Computed values

Formula	Symmetry	Functional	Computed band gap [eV]
monoclinic La$_5$P$_4$Sb	C2/m	DFT-HSE06	0.00